Simulation summary

At the LAK on r2SCAN geometries level, an In atom (bonded to 6 O; 3.87 Å from the defect) at an O vacancy (charge 0; the missing O was bonded to 1 In, 1 Ga and 2 Zn; nearest metals In at 1.5 Å, Ga at 1.8 Å, Zn at 2.2 Å, Zn at 2.7 Å and Ga at 3.5 Å) in a-InGaZnO4 (cooling rate 3 K/ps) (remark: such values missed their lab check, which had only other elements; a learned potential made the glass; includes a lasting rearrangement of the glass) shows a ¹¹⁵In quadrupole coupling C_Q (eQV_zz/h) of -138 MHz.